First-principles data

CeMoF6 (P312) was studied in r2SCAN+U, where its mean Bader charge on cerium atoms equals 2.38 e, its mean Bader charge on molybdenum atoms equals 2.20 e and its mean Bader charge on fluorine atoms equals -0.76 e.
Within r2SCAN+SOC, Al5Rh4Mn (P4/mmm, #123) is found to have a magnetocrystalline anisotropy energy per unit volume of 0.46 MJ/m³, a magnetocrystalline energy of 0.38 meV per magnetic atom, a μ₀H_a of 4.7 T, a dimensionless magnetic hardness (κ) of 3.06 and a theoretical maximum energy product of 12 kJ/m³.
Experimentally, Mg3Sb2 (P-3m1) has a formation enthalpy of -68.1 kcal/mol. Mg3Sb2 (P-3m1) was studied in revTPSS, where its ΔE_f equals -0.41 eV per atom.
Within r2SCAN+rVV10 with dielectric-dependent hybrid r2SCAN band edges, cubic indium arsenide (100) on top of tetragonal zinc tin arsenide (100), lattice match 3 (remark: not checked against measurements) is found to have a valence-band offset (InAs minus ZnSnAs2) of -0.11 eV and a conduction-band offset (InAs minus ZnSnAs2) of -0.45 eV.
bytízite (Cu3SbSe3) (r2SCAN-optimized structure) was studied in G0W0@r2SCAN, plus r2SCAN's shift by spin-orbit coupling, where its calculated direct band gap equals 1.40 eV.
Mg incorporated on the Ga sublattice in Ga2Na2GeO6 (C2/m, #12) (optimal growth conditions for forming the defect) was studied in r2SCAN with HSE06 band edges (remark: further charges may be stable), where its ΔH_f (E_F = E_VBM + E_g/2) equals 0.75 eV.
Ir3Ge7-type Mo3Sb7 was studied in rev-vdW-DF2, where its ΔE_f equals 0.01 eV per atom.
Within DFT (r2SCAN), the 197Au Mössbauer spectrum of Pd3AuAl4 (R3) is found to have a ΔE_Q(Au) of -0.22 mm/s, an EFG V_zz (Au) of -2.11 ×10²¹ V/m² and an EFG asymmetry parameter η at the Au site of 0.00.
CuPt6Ni (C2/m, #12) was studied in r2SCAN+SOC, where its magnetocrystalline anisotropy energy per unit volume equals 1.06 MJ/m³, its magnetocrystalline energy equals 0.76 meV per magnetic atom, its μ₀H_a equals 10 T, its dimensionless magnetic hardness (κ) equals 4.32 and its theoretical maximum energy product equals 14 kJ/m³.
Within DFT (r2SCAN), the Mo 3d core level of MoCa6O8 (I4/mmm, #139) (reference: molybdenum, in space group 229) is found to have a VBM-referenced binding energy (BE) of 228.41 eV, a core-level shift (CLS) of 0.51 eV, an initial-state BE shift of 0.83 eV and a relaxation contribution to the binding energy shift of -0.31 eV.
MnTiSi (P-62m, #189) was studied in r2SCAN+SOC, where its local orbital moment on Mn for spin quantisation along the c axis equals 0.009 μB, its m_L(Ti) with spins along the a direction equals -0.011 μB and its m_L(Mn) with spins along the a direction equals 0.010 μB.
Within r2SCAN+rVV10, IrPdTe4 (P2/m, #10) is found to have a magnitude of the Ir quadrupole coupling constant of 188 MHz and a highest nuclear quadrupole resonance frequency of iridium of 94.7 MHz.
Within DFT (r2SCAN), Au2O3 (Fdd2, #43) is found to have an EFG V_zz (Au) of 3.67 ×10²¹ V/m², an EFG asymmetry parameter η at the Au site of 0.39, a magnitude of the Au quadrupole coupling constant of 48.6 MHz and a highest nuclear quadrupole resonance frequency of gold of 24.9 MHz.
Within r2SCAN+rVV10, SnZnAs2 (P-4m2, #115) is found to have an rms displacement of Zn along c at 298 K of 0.119 Å, a Zn RMS displacement ⊥ c at 298 K of 0.116 Å, an rms displacement of Sn along c at 298 K of 0.107 Å, a Sn RMS displacement ⊥ c at 298 K of 0.097 Å, an rms displacement of As along c at 298 K of 0.103 Å and an As RMS displacement ⊥ c at 298 K of 0.100 Å.
Ba6Pd2Ge (Fmmm) was studied in r2SCAN+rVV10, where its magnetization M equals 0.00 μB/atom.
Within r2SCAN+SOC, Ni3FeCa2Ge4 (P-4m2, #115) is found to have a magnetocrystalline anisotropy energy per unit volume of -0.42 MJ/m³ and a magnetocrystalline energy of -0.43 meV per magnetic atom.